DFT results

A 2D sheet of lead monoselenide (PbSe) (space group No. 63) (1-layer slab) was studied in LDA (VWN), where its computed direct band gap equals 1.247 eV. Experiment gives bulk PbSe (rocksalt, Fm-3m) a smallest direct gap of 0.29 eV (300 K).